1. AlSn3SbI8Cl4 in P-3: r2SCAN meta-GGA bulk modulus 6 GPa
2. Ca2CdS3 in P-3m1: DD-r2SCANH with spin-orbit coupling excess of the least direct gap over the band gap by DD-r2SCANH 0.29 eV